{"compound": "hexagonal MgMoN2 (magnesium molybdenum nitride)", "space_group": "P-6m2", "method": "r²SCAN", "theoretical density [g/cm3]": 6.27, "energy of cohesion [eV per atom]": 5.18}
{"compound": "monoclinic Co4Si3 (cobalt silicide)", "space_group": "P21", "method": "r²SCAN", "theoretical density [g/cm3]": 7.13, "E_compound − E_competing phases [meV per atom]": 42, "energy of cohesion [eV per atom]": 5.07, "D(E_F) [per eV per atom]": 0.37}
{"compound": "TiTe", "space_group": "P63/mmc", "method": "r²SCAN+rVV10", "theoretical density [g/cm3]": 6.42, "energy of cohesion [eV per atom]": 4.49, "D(E_F) [per eV per atom]": 0.415}
{"compound": "Pd5Hg3Cd5S3", "space_group": "Pmmm", "method": "r²SCAN+rVV10", "theoretical density [g/cm3]": 9.98, "energy of cohesion [eV per atom]": 2.87, "D(E_F) [per eV per atom]": 0.276}
{"compound": "orthorhombic NiB8 (nickel boride)", "space_group": "Imma", "method": "r²SCAN", "theoretical density [g/cm3]": 3.60, "E_compound − E_competing phases [meV per atom]": 50, "energy of cohesion [eV per atom]": 6.03, "D(E_F) [per eV per atom]": 0.08}
{"compound": "orthorhombic BaMoS3 (barium molybdenum sulfide)", "space_group": "Pnma", "system": "NSP calculation", "method": "r²SCAN", "theoretical density [g/cm3]": 4.67, "energy of cohesion [eV per atom]": 4.67, "D(E_F) [per eV per atom]": 0.845}
{"compound": "hexagonal LaFeSi (lanthanum iron silicide)", "space_group": "P-6m2", "method": "r²SCAN", "theoretical density [g/cm3]": 5.54, "E_compound − E_competing phases [meV per atom]": 175, "energy of cohesion [eV per atom]": 4.79, "D(E_F) [per eV per atom]": 0.55}
{"compound": "tetragonal NiSc2O4 (nickel scandium oxide)", "space_group": "P4122", "method": "r²SCAN+U", "theoretical density [g/cm3]": 4.32, "E_compound − E_competing phases [meV per atom]": 82}
{"compound": "BaMn3Se4", "space_group": "I-42m", "method": "r²SCAN", "theoretical density [g/cm3]": 4.83, "energy of cohesion [eV per atom]": 3.94}
{"compound": "orthorhombic Rb3Al2(NO2)F10", "space_group": "Pmm2", "method": "r²SCAN", "theoretical density [g/cm3]": 3.22, "E_compound − E_competing phases [meV per atom]": 57, "energy of cohesion [eV per atom]": 4.41}
{"compound": "Zn3MoO6", "space_group": "P2", "method": "r²SCAN", "theoretical density [g/cm3]": 5.61, "E_compound − E_competing phases [meV per atom]": 46, "energy of cohesion [eV per atom]": 4.51}
{"compound": "Co6RhPt", "space_group": "P-6m2", "method": "r²SCAN", "theoretical density [g/cm3]": 11.45, "E_compound − E_competing phases [meV per atom]": 17, "energy of cohesion [eV per atom]": 4.98, "D(E_F) [per eV per atom]": 0.81}
{"compound": "CuNbO2(CO3)", "space_group": "Pccn", "method": "r²SCAN+rVV10", "theoretical density [g/cm3]": 4.50, "E_compound − E_competing phases [meV per atom]": 52, "energy of cohesion [eV per atom]": 5.97}
{"compound": "monoclinic intermetallic PdPt3Cu6", "space_group": "P21/m", "method": "r²SCAN", "theoretical density [g/cm3]": 13.63, "E_compound − E_competing phases [meV per atom]": 18, "energy of cohesion [eV per atom]": 4.59, "D(E_F) [per eV per atom]": 0.43}
{"compound": "tetragonal Sc2InO2 (scandium indium oxide)", "space_group": "I4/mmm", "method": "r²SCAN", "theoretical density [g/cm3]": 4.50, "E_compound − E_competing phases [meV per atom]": 150, "energy of cohesion [eV per atom]": 5.82, "D(E_F) [per eV per atom]": 0.29}
{"compound": "monoclinic CuMgAlTe3 (copper magnesium aluminum telluride)", "space_group": "P21", "method": "r²SCAN+rVV10", "theoretical density [g/cm3]": 4.74, "E_compound − E_competing phases [meV per atom]": 25, "energy of cohesion [eV per atom]": 3.45}
{"compound": "Mn(NH2)2", "space_group": "P42/nmc", "method": "r²SCAN+rVV10", "theoretical density [g/cm3]": 2.39, "E_compound − E_competing phases [meV per atom]": 42, "energy of cohesion [eV per atom]": 3.59}
{"compound": "monoclinic intermetallic V2CuSn", "space_group": "C2/m", "method": "r²SCAN", "theoretical density [g/cm3]": 7.78, "energy of cohesion [eV per atom]": 4.16}
{"compound": "trigonal BaMg2Te3 (barium magnesium telluride)", "space_group": "P-3m1", "method": "r²SCAN", "theoretical density [g/cm3]": 4.98, "E_compound − E_competing phases [meV per atom]": 123, "energy of cohesion [eV per atom]": 3.34}
{"compound": "triclinic Li4NbO5 (lithium niobium oxide)", "space_group": "P1", "method": "r²SCAN", "theoretical density [g/cm3]": 3.56, "E_compound − E_competing phases [meV per atom]": 48, "energy of cohesion [eV per atom]": 5.06}
{"compound": "tetragonal intermetallic Zr3Nb2PtSn2", "space_group": "I4/m", "method": "r²SCAN", "theoretical density [g/cm3]": 9.11, "E_compound − E_competing phases [meV per atom]": 156, "energy of cohesion [eV per atom]": 5.77, "D(E_F) [per eV per atom]": 0.87}
{"compound": "monoclinic Ru2SiO7", "space_group": "P2", "method": "r²SCAN+rVV10", "theoretical density [g/cm3]": 4.87, "E_compound − E_competing phases [meV per atom]": 27, "energy of cohesion [eV per atom]": 5.46}
{"compound": "orthorhombic SrAuSnF7 (strontium gold tin fluoride)", "space_group": "Pma2", "method": "r²SCAN", "theoretical density [g/cm3]": 5.89, "E_compound − E_competing phases [meV per atom]": 42, "energy of cohesion [eV per atom]": 4.25}
{"compound": "hexagonal intermetallic CoNi", "space_group": "P-6m2", "method": "GGA-PBEsol", "theoretical density [g/cm3]": 9.40, "E_compound − E_competing phases [meV per atom]": 21, "D(E_F) [per eV per atom]": 0.96}
{"compound": "trigonal CaB2TeO6", "space_group": "P32", "method": "r²SCAN", "theoretical density [g/cm3]": 4.00, "E_compound − E_competing phases [meV per atom]": 14, "energy of cohesion [eV per atom]": 5.75}
{"compound": "monoclinic SiB2O5", "space_group": "P21", "method": "r²SCAN+rVV10", "theoretical density [g/cm3]": 2.37, "E_compound − E_competing phases [meV per atom]": 85, "energy of cohesion [eV per atom]": 6.63}
{"compound": "tetragonal ScPO4", "space_group": "I41/a", "method": "r²SCAN", "theoretical density [g/cm3]": 4.04, "E_compound − E_competing phases [meV per atom]": 107, "energy of cohesion [eV per atom]": 6.19, "experiment": "ScPO4 (pretulite, I41/amd): density 3.71 g/cm³ (calculated from X-ray cell)"}
{"compound": "triclinic Fe3GaO4F4", "space_group": "P1", "method": "r²SCAN+U", "theoretical density [g/cm3]": 4.83, "E_compound − E_competing phases [meV per atom]": 27}
{"compound": "tetragonal intermetallic TaFeAl2", "space_group": "P4/nmm", "system": "NSP calculation", "method": "r²SCAN", "theoretical density [g/cm3]": 8.17, "energy of cohesion [eV per atom]": 5.06, "D(E_F) [per eV per atom]": 0.532}
{"compound": "Ba3YN3", "space_group": "Pnma", "method": "r²SCAN", "theoretical density [g/cm3]": 5.61, "E_compound − E_competing phases [meV per atom]": 140, "energy of cohesion [eV per atom]": 4.38}
{"compound": "monoclinic LaSbTe3", "space_group": "P21/m", "method": "r²SCAN+rVV10", "theoretical density [g/cm3]": 6.56, "E_compound − E_competing phases [meV per atom]": 37, "energy of cohesion [eV per atom]": 3.90, "D(E_F) [per eV per atom]": 0.21}
{"compound": "TiMnAuP", "space_group": "Pmm2", "method": "r²SCAN+rVV10", "theoretical density [g/cm3]": 8.61, "E_compound − E_competing phases [meV per atom]": 66, "energy of cohesion [eV per atom]": 4.72, "D(E_F) [per eV per atom]": 0.53}